Calculated properties

PmOCl (space group P4/nmm) by DFT-HSE06 (remark: 4f levels left out) → calculated band gap 6.13 eV
VTl₂Te₃O₁₂ (space group R3̄m) by DFT-r2SCAN → calculated band gap 0.69 eV